trigonal Fr4K2I5Cl (#164) was studied in DFT-r2SCAN, where its second-order elastic constant C44 equals 9.39 GPa, its ΔE_mix vs. P-3m1 Fr2KI3 and P-3m1 Fr2KCl3 equals 13.30 meV/atom, its VRH Poisson's ratio equals 0.320, its longitudinal wave velocity of the polycrystalline aggregate equals 1.935 km s⁻¹, its transverse wave speed cT in a polycrystalline solid equals 0.995 km s⁻¹ and its Debye temperature from elastic constants equals 88.39 K.

ZrTiCu (P4/nmm) was studied in PET-OMat-S (machine-learned potential), where its second-order elastic constant C44 equals 39.85 GPa, its VRH Poisson's ratio equals 0.352, its longitudinal wave velocity of the polycrystalline aggregate equals 4.832 km s⁻¹, its transverse wave speed cT in a polycrystalline solid equals 2.306 km s⁻¹ and its Debye temperature from elastic constants equals 297.5 K.